gaseous InCl3⁻, doublet, anion of: indium trichloride by ωB97X-D3(BJ) => zero-point vibrational energy 0.072 eV
zincite (ZnO), copper replacing zinc next to nitrogen replacing oxygen, charge 0, spin 1, about C1 symmetry, nucleus: Cu with 1 N at 1.82 Å and 3 O at 1.98 to 2.02 Å, part of the defect and with the most spin by r²SCAN on HSE06 geometries => Voronoi spin population of the atom 0.751 electrons
reduced-density amorphous InGaZnO$_4$ (ρ = 5.24 g cm⁻³), Ga atom (bonded to 4 O; 3.30 Å from the defect) at interstitial H (charge +1; as a hydroxyl; nearest metals Zn at 2.5 Å, Zn at 2.5 Å, In at 2.8 Å, In at 2.8 Å and Ga at 2.9 Å) by LAK on r²SCAN geometries (remark: such values missed their lab check; a learned potential made the glass; includes a lasting rearrangement of the glass) => C_Q (e²qQ/h) of ⁷¹Ga 17.2 MHz
cubic InP (#216), gallium replacing indium, neutral, defect concentration 1 × 10²⁰ cm⁻³ by HSE06 (partly with r²SCAN force constants) + T-matrix and Boltzmann transport (remark: the same calculation in r2SCAN missed its lab check) => κ$_{ph}$ at 300 K for a 20 nm phonon-boundary scattering length 4.32 W/m·K, κ$_{ph}$ at 300 K for a 100 nm phonon-boundary scattering length 10.8 W/m·K, κ$_{ph}$ at 300 K for a 1000 nm phonon-boundary scattering length 25.8 W/m·K
gaseous RuO2H⁻, singlet, anion of: hydridodioxoruthenium by ωB97X-D3(BJ) => zero-point vibrational energy 0.326 eV
amorphous HfO2 between TaN(001) electrodes with 4.8 more O per nm², O atom (bonded to 3 Hf at 2.00 to 2.13 Å; 2.4 Å from the defect's centre; 4.1 Å into the amorphous HfO2 from the electrode's outer plane) at interstitial O (2.2 Å into the amorphous HfO2 from the electrode's outer plane) in a stack by r²SCAN (remark: one small model of the interface; the stack has a lower, rebuilt form) => ground-state net Bader charge on the oxygen atom -1.31 e, occupancy gain of the atom carrying the core hole (states within about ±1 eV of E$_F$) 0.00
(001)-oriented polar orthorhombic Hf$_{0.5}$Zr$_{0.5}$O$_2$ (space group Pca2_1) between short-circuited (110)-oriented molybdenum electrodes, 8 cation planes thick, ordered alloy, bcc Mo strained to fit the film, abrupt single-domain model, polarization counted from cubic fluorite, with 1/6 O added for each outermost cation at its top interface, at the top electrode by PBEsol with a finer k-mesh on r²SCAN+rVV10 geometries (remark: the same calculation in r2SCAN+rVV10 missed its lab check; includes any change in the interface's bonding) => electron barrier with polarization pointing away from the electrode minus that with it pointing toward the electrode -0.08 eV
gaseous PtOF, name: fluorooxoplatinum by r²SCAN-D4//ωB97X-D3(BJ) (remark: not checked against measurements; a ground state's spin is unsure) => vertical ionization energy 10.82 eV, adiabatic ionization energy 10.69 eV, VEA 3.61 eV, AEA 3.63 eV
LaPt5 (P6/mmm), r2SCAN structure by HSE06 => G/A (ballistic) across (0001) 0.860 ×10¹⁵ S/m², G/A (ballistic) across (10-10) 0.539 ×10¹⁵ S/m², G/A (ballistic) across (11-20) 0.543 ×10¹⁵ S/m², G/A (ballistic) across (10-11) 0.778 ×10¹⁵ S/m²
vacant O site near the boundary between a nitrided SiO$_2$ film and the polar faces of the 4H polytype of SiC, defect 3.0 Å deep in amorphous SiO$_2$ from interface no. 1, nitridated SiO$_2$ on the Si face of (0001) 4H-SiC, at a site bound to 2 Si by HSE06 (remark: one site in one model; a metastable level; a lower state of another sort isn't counted; this method missed its lab check) => ε(+2/+1) − E$_{VBM}$, 4H-SiC 1.22 eV, E$_C$ − E(+2/+1) for 4H-SiC 1.91 eV, trap energy E$_T$ − E$_V$ for the +2/+1 transition, with respect to the a-SiO$_2$ valence band 3.75 eV, trap depth below the conduction band of amorphous SiO$_2$, +2/+1 transition 3.72 eV
2×1-reconstructed Si(100) slab with both atoms of every dimer singly Cl-terminated, surface Si atom (bonded to Cl and Si, and to 2 F of the adsorbate; 0.1 Å above the adsorbate-free surface's top heavy atom) beside reacted ClF3 (split into Cl (on Si) and 3 × F (on Si)), surface coverage 0.85 nm⁻² by HSE06 ΔSCF on r²SCAN+rVV10 geometries (remark: other products may be lower) => Si 2p3/2 binding energy (referenced to the vacuum level of the adsorbate-free surface, calibrated to one measured line) 108.30 eV, E$_B$(Si 2p3/2) − E$_B$(substrate Si 2p3/2) 3.23 eV
amorphous In-Ga-Zn oxide (In:Ga:Zn = 5:1:3), O atom (neighbours Ga at 1.97 Å (which has 6 O), In at 2.10 Å (6 O), In at 2.11 Å (6 O), In at 2.40 Å (5 O)), defect-free, quenched sample 4 by r²SCAN (remark: not checked against measurements; a learned potential made the glass) => ΔE$_B$(O 1s, initial state) with respect to the pristine-film O average -0.23 eV
beta-Si$_3$N$_4$ (#176), carbon replacing nitrogen next to an oxygen interstitial defect, charge +2, spin 1/2, on the N site with 3 Si at a mean 1.73 Å, about C1 symmetry, nucleus: Si with 4 N at 1.70 to 1.92 Å, 2.75 Å from the atom with the most spin by DD-PBE0 on HSE06 geometries (remark: the isotropic part lacks core polarization) => ²⁹Si isotropic hyperfine coupling constant -59.3 MHz, axial component b of the ²⁹Si hyperfine tensor (A∥ = a + 2b) -3.55 MHz
antipolar Pbca phase of HfO$_2$, ε$_{xx}$ = ε$_{yy}$ = +3% referred to the polar phase's (011) plane, this phase's own lowest-energy orientation by HSE06 on r²SCAN+rVV10 geometries (remark: not checked against measurements) => theoretical bandgap energy 5.89 eV
amorphous SiO$_2$ surface with an OH density of 4.1 nm⁻², reaction O-[C3H9Si]* + ZnEt2 → O-ZnEt* + [C3H9Si]Et (ZnEt2 = diethylzinc) at a full inhibitor layer of (dimethylamino)trimethylsilane (bound by SiMe3(NMe2) + H* → SiC3H9* + C2H7N; 2.8 per nm²), surface cell area 1.45 nm², p = 10 Pa by transition-state theory on r²SCAN+rVV10 (remark: not checked against measurements; one patch of a glass that a learned potential made; the slab has a lower form; with estimated vibrations) => log10 of the frequency factor for reaction of the adsorbed molecule in s⁻¹ at 250 °C 11.3, log10 of the forward rate constant from the adsorbed state (s⁻¹) at 250 °C -7.4
reaction Ni(acac)2(g) + 2 SiH4(g) → NiSi2(s) + 2 CH3C(O)CHCCH2(g) + 3 H2(g) + 2 H2O(g), acac: acetylacetonate by RPBE//rev-vdW-DF2 (remark: this method missed its lab check, putting depositions too far uphill) => ΔE$_{el}$ for the reaction 1.71 eV, reaction free energy at 200 °C with each gas at 1 bar -1.42 eV, reaction free energy at 300 °C with each gas at 1 bar -2.03 eV, reaction free energy at 400 °C with each gas at 1 bar -2.64 eV
RhAl (#221), random vacancies on the Al sublattice, Al-site fraction 12%, overall site fraction 6.1/100, no phonons, direction-averaged by r²SCAN + Kubo-Greenwood on PBEsol geometries (remark: not checked against measurements; over 15% unsure, as the sampled cells differ) => ρ$_{res}$ 22.2 μΩ·cm, ratio of residual resistivity ρ$_0$ to defect content 3.6 μΩ cm per % of sites
surface-fluorinated β-Ga$_2$O$_3$(010), 11.6 F nm⁻², top Ga atom (originally bonded to 3 F and 2 O) carrying 2 OCH3 (the surface has 2 F fewer), A = 1.37 nm² per surface cell by r²SCAN+rVV10 (remark: the surface is metastable, as it has a lower form) => Bader net atomic charge (NAC) of Ga 2.03 e, overall QTAIM (Bader) charge of the ligands -1.20 e, outward atomic displacement of Ga 0.03 Å, shortest Ga–surface bond length 1.86 Å, CN of Ga to the surface (remaining bonds, excluding ligands) 3
MgF$_2$ bulk phase (P42/mnm), etch reaction MgF2(s) + 2 H2(g) → MgH2(g) + 2 HF(g) by rev-vdW-DF2//r²SCAN+rVV10 (remark: only r2SCAN+rVV10 has a lab check's verdict) => overall energy of reaction per atom etched 7.18 eV
Mg-substituted polar orthorhombic Hf$_{0.5}$Zr$_{0.5}$O$_2$ with Mg on 3.12% of cation sites and 1.56% of the O sites vacant to compensate it, (111) thin film under +1% epitaxial strain, equal biaxial, one Zr$_{16}$Hf$_{15}$MgO$_{63}$ SQS supercell, single-domain, Cartesian 1 along the longest lattice vector of the polar cell, 3 along +P with fluorite as the zero of polarization by PBEsol (remark: not checked against measurements) => C$_{44}$ 77 GPa, C$_{55}$ 71 GPa, C$_{66}$ 108 GPa
zinc blende AlN with Lu on 8.33% of the cation sites, stress-free, one quasi-random Al44Lu4N48 cell by HSE06 on r²SCAN+rVV10 geometries (remark: this method missed its lab check) => theoretical bandgap energy (counting any defect levels) 4.34 eV
Al(CH3)2Cp adsorbed on Al-terminated RuAl(100) by detailed balance with unit sticking on optB88-vdW//rev-vdW-DF2 (remark: the same calculation in rev-vdW-DF2 missed its lab check on binding energies) => log₁₀ of the desorption rate coefficient in s⁻¹ at 200 °C 2.1, log₁₀ of the desorption rate coefficient in s⁻¹ at 300 °C 5.1, log₁₀ of the desorption rate coefficient in s⁻¹ at 400 °C 7.3
c-In$_2$O$_3$, sulfur replacing oxygen, charge +3, spin 1/2, about C1 symmetry, nucleus: In with 6 O at 2.11 to 2.22 Å, 4.84 Å from the atom with the most spin by PBEsol on HSE06 geometries (remark: this charge is never the stable one) => C$_Q$(¹¹⁵In) -101 MHz, Voronoi spin population of the atom 0.003 electrons
In-Ga-Zn oxide (amorphous, 10:1:1 metal atomic ratio), O atom (bonded to 3 In; 2.63 Å from the defect) at interstitial H (charge -1; as H on metal; nearest metals In at 1.8 Å, In at 2.1 Å, In at 2.8 Å, In at 2.8 Å and In at 2.8 Å) by HSE06 on r²SCAN geometries (remark: such values missed their lab check; a learned potential made the glass; usually not the lowest form at this charge; the sign means little, as η is near 1) => ¹⁷O quadrupolar coupling constant C_Q -4.84 MHz